{"formula": "amorphous InGaZnO4", "case": "O atom (bonded to 2 In and 1 Zn; 3.64 Å from the defect) at an O vacancy holding one H (charge +1; as H on metal; the missing O was bonded to 3 In and 1 Zn; nearest metals In at 2.1 Å, In at 2.3 Å, In at 2.4 Å, Zn at 2.4 Å and Zn at 3.0 Å)", "xc": "LAK on r2SCAN geometries", "remark": "such values missed their lab check; a learned potential made the glass", "nuclear quadrupole coupling constant C_Q of ¹⁷O [MHz]": 4.51}
{"formula": "amorphous In-Zn mixed oxide with a molar In-to-Zn ratio of 1:5", "case": "O atom (of a hydroxyl; neighbours Zn at 2.02 Å (which has 4 O), Zn at 2.04 Å (4 O), Zn at 2.20 Å (5 O); H at 0.972 Å; 0.97 Å from the defect) at interstitial H (charge +1; as a hydroxyl; nearest metals Zn at 2.4 Å, Zn at 2.4 Å, Zn at 2.6 Å, Zn at 2.7 Å and Zn at 2.7 Å)", "xc": "r2SCAN", "remark": "such values missed their lab check; a learned potential made the glass", "nuclear quadrupole coupling constant C_Q of ¹⁷O [MHz]": -6.36, "electric field gradient asymmetry parameter": 0.49}